Computed values

Compound; Space group; Case; Functional; Work function [eV]
Ca2Pt2Ge; Fdd2, No. 43; (100) surface plane, 4.9 Å slab; r²SCAN+SOC; 3.6
Hf2Ti4In2C; I4/mmm, No. 139; (101) surface plane, 19.6 Å slab; r2SCAN; 4.3